BH$_3$ adsorbed on the amorphous SiO$_2$ surface carrying 4.1 OH per square nanometre, undissociated, 0.69 molecules/nm²
functional: r2SCAN+rVV10
remark: one small patch, and a learned potential made the glass; the surface is metastable, as it has a lower form; at best metastable, as a reacted form is lower in r2SCAN+rVV10
deformation energy of the surface: 0.20 eV
deformation energy of the adsorbate: 0.54 eV
interaction energy of the deformed adsorbate and surface: -1.77 eV
nonlocal dispersion term of the adsorption energy: -0.10 eV
zero-point energy change on adsorption: 0.15 eV
highest harmonic wavenumber of the adsorbate: 2579 cm-1